First-principles data

We ran LDA on the (100) PdNiSi2 surface (Pmn21) (d_slab = 5.1 Å) and found that its work function is 4.60 eV. We ran r²SCAN+rVV10 on a sheet of Sb4Se3Te3 (Cm) (N = 2 layers) (remark: doubtful) and found that its ionization potential is 5.30 eV.